formula & symmetry & system & functional & remark & result & lab value \\
\hline
rhombohedral zinc silicon nitride(11$\bar{2}$0) & R3m & film thickness 7.6 Å & HSE06@PBE & - & electron affinity χ 4.01 eV & - \\
monoclinic ordered In$_{0.5}$Al$_{0.5}$P & Cm & - & DFT (PBEsol) & - & shortest interatomic distance 2.354 Å & - \\
zinc blende cadmium sulphide(110) & F$\bar{4}$3m & film thickness 14.4 Å & WC & - & electron affinity χ 4.61 eV & CdS (P63mc): electron affinity = 4.5 eV (n-type) \\
rhombohedral ordered Cd$_{0.2}$Zn$_{0.8}$S(11$\bar{2}$0) & R3m & film thickness 3.8 Å & DFT (PBEsol) & - & VBM depth below vacuum 6.08 eV & - \\
monoclinic ordered KCl$_{0.6}$Br$_{0.4}$ & C2/m & - & DFT (PBE) & without LO-TO splitting & top zone-centre optical mode 147 cm-1 & - \\
orthorhombic Ti$_{3}$NbC$_{2}$ & Imm2 & Ta substitutional on Ti (site 2 of 3), Ta doping level: 16.7% & DFT (PBEsol) & - & DOS near E$_{F}$ (about ±0.4 eV) 0.657 states/eV per atom & - \\
LuScSi2O7 & C2 & - & HSE06+D3(BJ) & - & calculated largest E$_{g}$ near the Fermi energy 6.708 eV; calculated energy separation between the highest filled and lowest empty states 6.708 eV & - \\
tetragonal LaC2 & I4/mmm & (110) surface, 14.0 Å film & DFT (LDA) & - & WF 2.78 eV & - \\
monoclinic ordered W$_{0.5}$Mo$_{0.5}$SSe & Pm & - & SevenNet-l3i5+D3(BJ) (machine-learned potential) & - & compression modulus 56 GPa & - \\
trigonal MoSiC$_{2}$(11$\bar{2}$0) & P3m1 & film thickness 9.4 Å & DFT (PBE) & - & average nearest-neighbor distance ⟨d$_{NN}$⟩ 1.901 Å; film thickness t from the outermost nuclear positions 8.034 Å; shortest interatomic distance 1.811 Å & - \\
trigonal ordered Sn$_{0.25}$Ge$_{0.75}$ & P3m1 & neutral Ge vacancy (next to 1 Ge and 3 Sn), Ge-rich limit, 36-atom supercell & DFT (r2SCAN) & doubtful: it includes the strain energy of another functional's geometry & energy of formation 1.10 eV & - \\
Bi2Sb2Se3Te3 & Cm & sheet, 2 layers & PBE+D3(BJ) & doubtful & electron affinity χ 5.13 eV & - \\